First-principles data

Crystal	Symmetry	System	Method	E_vac − EF [eV]
YZn₄Ga₂(110) slab	Cmmm	11.6 Å film	MGGAC	4.57
W₄Mo₃(001) slab	C2/m	15.6 Å film	BEEF-vdW	4.26
BaMnPF(100) slab	P4/nmm	3.9 Å film	r²SCAN+rVV10	2.78
Fe2Pt2Ni3	C2/m	(100) surface, 12.2 Å film	PBEsol	4.68